DFT results

| crystal | space group | system | theory | remark | result |
|---|---|---|---|---|---|
| NH3* → NH2* + H* on Mo(110) precovered with 1.1 C6H6/nm² | - | 1.75 nm² cell | harmonic transition-state theory on rev-vdW-DF2 | this method missed its lab check on clean surfaces' barriers | lg(k_fwd/s⁻¹) at 200 °C 5.7; lg(k_fwd/s⁻¹) at 300 °C 6.9; lg(k_fwd/s⁻¹) at 400 °C 7.7; log10 of the site-normalized backward rate constant in s⁻¹ at unit coverages, 300 °C -1.0 |
| V(NEtMe)4 adsorbed on α-cristobalite SiO2(101) with 4.9 single silanols per nm² | - | coverage 0.61 per nm², intact | r²SCAN+rVV10 | - | slab deformation energy 0.24 eV; adsorbate contribution to the deformation energy 0.13 eV; interaction energy of the deformed adsorbate and surface -1.43 eV; nonlocal vdW term of the adsorption energy -0.57 eV |
| C in place of N at the 180° domain wall on (21-30) in wurtzite AlN | - | an IDB* with a kink every 2½ cells, whose step moves those kinks, at +2% biaxial strain across the polar axis, charge -1, one defect per 82 Å² of wall | r²SCAN+rVV10 | not checked against measurements | ΔE‡ for motion of the undefected domain wall, same area of wall 0.835 eV |
| near-interfacial V_O in model 2 of an amorphous SiO2/InGaZnO4 bilayer, both layers amorphous | - | 5.2 Å into the amorphous InGaZnO4 from interface 1, at a site bonded to 1 Ga + 1 In + 2 Zn | hybrid DFT (HSE06) | one site in one model; one charge is only metastable; the glass itself may hold the carrier; a nearby site is lower; a lower state of another sort isn't counted; not converged with the cell's size; a lower structure may be missing; this method missed its lab check | (+2/+1) charge transition level above the VBM of amorphous InGaZnO4 3.09 eV; (+2/+1) charge transition level below the CBM of amorphous InGaZnO4 -0.47 eV; (+2/+1) charge transition level above the VBM of amorphous SiO2 4.54 eV; (+2/+1) charge transition level below the CBM of amorphous SiO2 2.93 eV |
| otherwise H-passivated Si(110) surface | - | reaction GeH3* + H* → GeH2* + H2(g) (elimination from an adsorbed fragment; the group's H leaves with the other site's H) at two bonded surface atoms (Ge-GeH3 and Ge-H), 1.25 nm² cell | r²SCAN+rVV10 | - | ΔE_ZPE of activation -0.09 eV |
| cubic AlRu | Pm-3m | under a constant hydrostatic pressure of 8 GPa, in tension along [100], other stresses relaxed, stress and strain counted from the hydrostatic state | DFT (r2SCAN) | - | H(ε = 1%) − H(ε = 0) in tension 1.0 meV/atom; H(ε = 2.5%) − H(ε = 0) in tension 6.3 meV/atom; H(ε = 5%) − H(ε = 0) in tension 24.1 meV/atom; H(ε = 7.5%) − H(ε = 0) in tension 51.9 meV/atom; H(ε = 10%) − H(ε = 0) in tension 88.2 meV/atom; H(ε = 12.5%) − H(ε = 0) in tension 131.9 meV/atom |
| a-InGaZnO (In:Ga:Zn = 1:1:4) | - | Zn atom (neighbours O at 1.94, 1.97 and 2.00 Å; nearest metal Zn at 2.95 Å; 1.91 Å from the defect) with the most spin in its sphere at an O vacancy (charge +1; the missing O was bonded to 4 Zn; nearest metals Zn at 1.8 Å, Zn at 1.9 Å, Zn at 2.0 Å, Zn at 3.0 Å and Zn at 3.3 Å) | HSE06 on r²SCAN geometries | a learned potential made the glass; it may ionize in a larger cell; this form is never the stable one in HSE06 | s-projected atomic spin population (PAW sphere) 0.095 electrons; p-projected spin density integrated over the atomic PAW sphere 0.056 electrons; d spin density integrated over the atom's PAW sphere -0.006 electrons |
| reaction MoI4(g) + Si3H8(g) → MoSi2(s) + SiI4(g) + 4 H2(g) | - | - | rev-vdW-DF2 | this method missed its lab check, putting depositions too far uphill | reaction energy (electronic) -3.69 eV; Gibbs reaction energy at 200 °C, all gases at 1 bar each -4.96 eV; Gibbs reaction energy at 300 °C, all gases at 1 bar each -5.19 eV; Gibbs reaction energy at 400 °C, all gases at 1 bar each -5.42 eV |